Calculated properties

harmonic transition-state theory on rev-vdW-DF2 gives the reaction AlI2* + CoCl2* → AlClI2* + CoCl* on Al/Co-terminated CoAl(110) (remark: this method missed its lab check on barriers; a bond is so stretched that an adsorbate may be little more than its pieces; close to its periodic image, so may depend on the cell's size; only an estimate, as no saddle converged; further bonds break past the saddle) a log10 k_fwd (s⁻¹ per site, unit coverages) at 200 °C of 13.0, a log10 k_fwd (s⁻¹ per site, unit coverages) at 300 °C of 13.1 and a log10 k_fwd (s⁻¹ per site, unit coverages) at 400 °C of 13.1.

harmonic transition-state theory on RPBE//rev-vdW-DF2 predicts that the reaction CHC* → CH* + C* on Al/Sc-terminated Al3Sc(111) precovered with 13.8 Al per nm² (supercell area of 1.16 nm²) (remark: the barrier may be too high, as the path starts above the reactants' lowest state) has a log10(k_f/s⁻¹) at 200 °C of 3.3, a log10(k_f/s⁻¹) at 300 °C of 5.0, a log10(k_f/s⁻¹) at 400 °C of 6.3 and a log10 of the reverse rate constant in s⁻¹ at 300 °C, per site at unit coverages of -2.1.

harmonic transition-state theory on rev-vdW-DF2 predicts that the reaction Mo((CH3)3CN)2(N(CH3)2)2* + O* → Mo(CH3C(CH2)(CH3)N)((CH3)3CN)(N(CH3)2)2* + OH* on Mo(321) (remark: this method missed its lab check on barriers) has a log10 k_fwd (s⁻¹ per site, unit coverages) at 200 °C of -6.4, a log10 k_fwd (s⁻¹ per site, unit coverages) at 300 °C of -3.4, a log10 k_fwd (s⁻¹ per site, unit coverages) at 400 °C of -1.2 and a log10 of the reverse rate constant in s⁻¹ at 300 °C, per site at unit coverages of -6.3.

harmonic transition-state theory on optB88-vdW//rev-vdW-DF2 gives CH3CO* decomposition into CH3C* and O* on rhodium (111) precovered with 6.0 CH3C nm⁻² (supercell area of 1.01 nm²) (remark: the same calculation in rev-vdW-DF2 missed its lab check on clean surfaces' barriers) a log10(k_f/s⁻¹) at 200 °C of -5.8, a log10(k_f/s⁻¹) at 300 °C of -2.6, a log10(k_f/s⁻¹) at 400 °C of -0.4 and a log10 of the reverse rate constant in s⁻¹ at 300 °C, per site at unit coverages of -1.4.

harmonic transition-state theory on optB88-vdW//rev-vdW-DF2 predicts that the bond-breaking step that turns adsorbed SiCl2F2 into adsorbed SiClF2 plus chlorine adatom on Ni/Si-terminated NiSi(111) (remark: the same calculation in rev-vdW-DF2 missed its lab check on barriers) has a log10(k_f/s⁻¹) at 200 °C of 5.7, a log10(k_f/s⁻¹) at 300 °C of 6.8, a log10(k_f/s⁻¹) at 400 °C of 7.6, a log10 of the reverse rate constant in s⁻¹ at 300 °C, per site at unit coverages of -4.9 and a log10 of the reactive uptake coefficient per gas-surface collision at T = 300 °C of -5.8.

harmonic transition-state theory on r2SCAN+rVV10//rev-vdW-DF2 predicts that the dissociation of adsorbed CHCHCHCCCHO into adsorbed CHCHCHCCCO and H on Ru(10-11) (remark: the same calculation in rev-vdW-DF2 missed its lab check on barriers) has a log10(k_f/s⁻¹) at 200 °C of 3.6, a log10(k_f/s⁻¹) at 300 °C of 5.4, a log10(k_f/s⁻¹) at 400 °C of 6.7 and a log10 of the reverse rate constant in s⁻¹ at 300 °C, per site at unit coverages of 3.6.

harmonic transition-state theory on optB88-vdW//rev-vdW-DF2 predicts that SiH2Br2* → SiHBr2* + H* on the Si-terminated tetragonal MoSi2(112) surface (remark: the same calculation in rev-vdW-DF2 missed its lab check on barriers) has a log10(k_f/s⁻¹) at 200 °C of 7.9, a log10(k_f/s⁻¹) at 300 °C of 8.7, a log10(k_f/s⁻¹) at 400 °C of 9.2, a log10 of the reverse rate constant in s⁻¹ at 300 °C, per site at unit coverages of -1.5 and a log10 of the reactive uptake coefficient per gas-surface collision at T = 300 °C of -3.3.

harmonic transition-state theory on rev-vdW-DF2 gives CH3CH2CHC_ads → CH3CHCHC_ads + H_ads on aluminum-terminated RuAl(100) (remark: this method missed its lab check on barriers) a log10(k_f/s⁻¹) at 200 °C of 2.9, a log10(k_f/s⁻¹) at 300 °C of 4.6, a log10(k_f/s⁻¹) at 400 °C of 5.8 and a log10 of the reverse rate constant in s⁻¹ at 300 °C, per site at unit coverages of 3.4.